First-principles data

[r²SCAN+rVV10] a-SiOCN containing 11 at.% H (Si40O40N18C10H14 cell), reaction Si-N + CH3OH → Si-OCH3 + H-N of one molecule with one Si-N bond, mean value for 3 representative bonds (remark: this method missed its lab check on reaction energies; the glass is a bond-switching model; at some sites the attacked bond doesn't fully break): reaction energy relative to the gas-phase molecule and the pristine glass (negative = exothermic) = 1.16 eV
[r²SCAN ΔSCF on r²SCAN+rVV10 geometries] clean cubic TaN(100) in a distorted geometry, surface Ta atom (bonded to 4 N, and to Cl of the adsorbate; 0.7 Å below the adsorbate-free surface's top heavy atom) beside reacted SiCl2 (split into ClSi (on N and Ta) and Cl (on Ta)), adsorbed at a surface density of 0.65 × 10¹⁴ per cm² (remark: its lab check passed, but had no case like this; the thin slab distorts; the surface is metastable, as it has a lower form; includes a rearrangement of the slab; the slab is probably too thin, so it may be 0.4 eV off; other products may be lower): Ta 4f7/2 BE shift from the substrate signal = -0.60 eV, Ta 4f7/2 initial-state shift vs. the substrate line = -0.89 eV, final-state component of the Ta 4f7/2 CLS (referenced to the substrate line) = 0.29 eV
[rev-vdW-DF2//r²SCAN+rVV10] α-phase PdCl2(110), reaction Pd(hfac)* + Cl* → Pd vacancy + PdCl(hfac)(g) at a top Pd atom (originally bonded to 4 Cl), 1.55 nm² surface cell (remark: not checked against measurements): energy required for desorption of the etch product = 3.02 eV
[r²SCAN] α-Ge, H(i)-Al(Ge) pair, most stable geometry for each charge state: P_min (q = 0), lowest principal value of the elastic dipole tensor Pij (P > 0 for expansion) = 4.8 eV, intermediate eigenvalue of the elastic dipole tensor in charge state 0 (positive for lattice expansion) = 4.9 eV, largest principal value of the elastic dipole tensor in charge state 0 (positive for lattice expansion) = 6.9 eV
[HSE06] carbon interstitial near the heterointerface of an amorphous Al2O3 film on amorphous InGa3Zn2O8, 0.8 Å into the amorphous InGa3Zn2O8 from interface 2, bonded to 1 Ga + 2 O at charge +2, bonded to 1 Ga + 1 In + 1 O at charge 0 (remark: one site in one model): total spin magnetisation in charge state +1 = 1 μ_B, C–O bond length, the shortest bond of the C atom, in charge state +1 = 1.182 Å, atomic charge of C in the intrinsic atomic orbital basis, charge state +1 = 0.02 e, highest Hirshfeld atomic spin density, on C, q = +1 = 0.31 μ_B
[DD-r²SCAN] hexagonal GaN, V(Ga)-Mg(Ga) pair, total magnetic moment 2 μB for q = +2 and 1 μB for q = +1 (remark: the same atoms are lower as another defect; such values missed their lab check): Franck–Condon energy EFC in final charge state +2, from the ground-state geometry of initial charge state +1 = 0.71 eV, Huang–Rhys factor S for relaxation in charge state +2 from the geometry of charge state +1 = 18, energy of the effective phonon mode at charge +2, 1D configuration coordinate for the +2/+1 transition = 34 meV, Franck–Condon energy EFC in final charge state +1, from the ground-state geometry of initial charge state +2 = 0.68 eV, Huang–Rhys factor S for relaxation in charge state +1 from the geometry of charge state +2 = 17, energy of the effective phonon mode at charge +1, 1D configuration coordinate for the +2/+1 transition = 34 meV
[HSE06] wurtzite BeO [#186], V(O), total magnetic moment 1 μB for q = -1 and 0 μB for q = -2 (remark: one charge is never the lowest (negative U)): (-/2-) CTL above the VBM = 8.22 eV, (-/2-) CTL below the CBM = 1.34 eV
[RPBE] tetragonal SiO2 [#136], rutile-type, pulled along [110] with all other stress components at zero (remark: past the first instability in r2SCAN): true tensile stress at 17.5% strain = 23.5 GPa
[PBEsol on r²SCAN geometries] single interstitial Nb atom in a-Ta75Si25, largest-void insertion with ionic relaxation, mean of the per-site values (remark: the same calculation in r2SCAN missed its lab check; a learned potential made the glass; some hops end in hardly any well; single hops understate the barrier to diffusion): lowest hopping barrier (single jump) = 1.76 eV, E_sol at the saddle point of the easiest hop, referenced to bulk Nb = 3.00 eV
[GGA-PBEsol] perovskite CaTiO3 with 2 In for Ti and 1 O vacancy in 8 formula units, lowest arrangement found, stress-free, space group P1, pseudocubic axes a ≤ b ≤ c (remark: not checked against measurements; includes local shifts around the defects): average a-axis polar displacement of titanium atoms = 0.040 Å, avg. Ti polar shift ∥ b = 0.055 Å, mean Ti polar displacement ⟨uc⟩ = 0.006 Å
[optB88-vdW//rev-vdW-DF2] the reaction cyclo[CCCHCHCH]* → CHCHCHCC* on Al-terminated Ni2Al3(10-11) (remark: not checked against measurements): ΔE of reaction with adsorbates at infinite separation = 0.51 eV
[r²SCAN+rVV10] polar Pca2₁ phase of ZrO2 with 6.25 cat.% Ga and compensating vacancies on 1.56% of O sites, (111) film, in-plane biaxial strain +2%, a single quasi-random Zr30Ga2O63 configuration, best (lowest) unconstrained path found for reversing P in 32 f.u. (remark: not checked against measurements; the saddle is unconfirmed; may be too low): transition-state energy for polarization switching, relative to the initial polar state = 50.9 meV per formula unit
[PBE0-D3(BJ)/SMD//B3LYP-D4] aqueous-phase Si–O bond cleavage by H2O in a Si(CH3)2F-OSiH3 cluster model of low-k organosilicate glass, 3 additional explicit water molecules, pure water, associative mechanism (remark: this method missed its lab check; no saddle was found, so a constrained structure stands in for it; in ωB97M-V/SMD it lies below a neighboring minimum, so is no barrier from that side): activation free energy from the separated reactants to the first transition state (Si–O bond formation) at 25 °C = 88.8 kJ mol⁻¹
[harmonic transition-state theory on RPBE//rev-vdW-DF2] Co(CO)2(NO)(ads) → Co(CO)2(ads) + NO(ads) on Co(0001): lg(k_rev/s⁻¹) at 300 °C, site-normalised, unit coverages = 9.0
[CCSD(T)//ωB97X-D3(BJ)] the gas-phase dissociative ionization e⁻ + MoF2Cl4 → MoF2Cl3⁺ + Cl + 2 e⁻ (remark: not checked against measurements; some of this molecule's thresholds have a large triples correction): thermodynamic energy threshold E_thr at 0 K = 10.80 eV
[LAK on r²SCAN geometries] am-Ga2O3, H atom (of a hydroxyl; nearest O at 0.968 and 2.21 Å; its O has Ga at 1.91 Å (which has 5 O), Ga at 1.98 Å (6 O)) at interstitial H (charge -1; as a hydroxyl; nearest metals Ga at 2.4 Å, Ga at 2.6 Å, Ga at 2.8 Å, Ga at 2.8 Å and Ga at 2.9 Å) (remark: such values missed their lab check, which had only other elements; a learned potential made the glass; metals trap two of the electrons): NQCC C_Q for ²H = 0.287 MHz, quadrupolar asymmetry parameter ηQ = 0.04